Calculated properties

| Formula | Case | Theory | Remark | Result |
|---|---|---|---|---|
| an extra H atom in amorphous Ta50C25N25 | mean over cells, without zero-point energy | PBEsol on rescaled r²SCAN geometries | not checked against measurements; a cell of the glass isn't fully settled; a learned potential made the glass | E_sol (most stable site, per atom, vs. H2 gas) -0.58 eV |
| an extra B atom in amorphous Ti35Si22N43 | in one cell, at the most stable site, with nearby atoms N 1.46, Ti 2.08, Ti 2.37, Ti 2.47 Å away, without zero-point energy | RPBE on rescaled r²SCAN geometries | not checked against measurements; a most stable site has a host atom moved to another place, and a lower one may have been missed; a learned potential made the glass | ΔE_sol per atom at the most stable site, referenced to α-B (rhombohedral) -0.09 eV |
| an extra Cl atom in amorphous Ti37Al27C36 | in one cell, at the most stable site, with nearby atoms Al 2.30, Ti 2.41, Ti 2.57, Ti 2.71 Å away, without zero-point energy | PBEsol on rescaled r²SCAN geometries | not checked against measurements; the glass itself settled at a site, which makes this unsure; a most stable site has a host atom moved to another place, and a lower one may have been missed; a learned potential made the glass | E_sol (most stable site, per atom, vs. Cl2 gas) -1.11 eV |
| one argon atom introduced into the amorphous WSi2 structure | in one cell, at the most stable site, with nearby atoms W 2.51, Si 2.82, Si 2.87 Å away, without zero-point energy | r²SCAN | not checked against measurements; a site's energy may be too low, if the glass itself settled; a cell of the glass isn't fully settled; a most stable site has a host atom moved to another place, and a lower one may have been missed; a learned potential made the glass | solution energy at the most stable site per atom, from Ar gas 5.02 eV |